Calculations on HfZrFe4 (F-43m) with DFT (r2SCAN) yield a modulus of the Hf atomic spin moment with SO coupling of 0.60 μ_B, a modulus of the Zr atomic spin moment with SO coupling of 0.69 μ_B, a modulus of the Fe atomic spin moment with SO coupling of 2.48 μ_B and a total spin magnetic moment with spin-orbit coupling of 7.24 μB per formula unit.